Formula & Space group & Functional & Volume per atom [Å³/atom] \\
\hline
Ga2SbPAs2 & Imm2 & GGA-PBEsol & 25.1 \\